Computed values

Task: estimate the r²SCAN result for NaLa2Ta3O11 (sodium lanthanum tantalum oxide) [Pn-3].
Answer: ΔEf -3.23 eV atom⁻¹

Q: What does r2SCAN+rVV10 give for Au2RuO6 (gold ruthenium oxide) [P2_1/c]?
A: The ΔEf is -0.45 eV atom⁻¹.

Q: What does r²SCAN give for GaTi2SiN5 [I4_1/amd]?
A: The ΔEf is -1.25 eV atom⁻¹.

Task: estimate the r²SCAN result for HfNb3Fe4Al16 intermetallic [P4/mmm].
Answer: ΔEf -0.36 eV atom⁻¹

Q: What does r2SCAN+rVV10 give for Mg2GaPN4 [Pmn2_1]?
A: The ΔEf is -1.02 eV atom⁻¹.

Q: What does r²SCAN give for Ir2FeGa intermetallic [Cmcm]?
A: The ΔEf is -0.33 eV atom⁻¹.

Q: What does r²SCAN give for Cr2ReC [R-3m]?
A: The ΔEf is 0.08 eV atom⁻¹.

Task: estimate the HSE result for Al3V3Si2B2O16 [P1].
Answer: ΔEf -2.79 eV atom⁻¹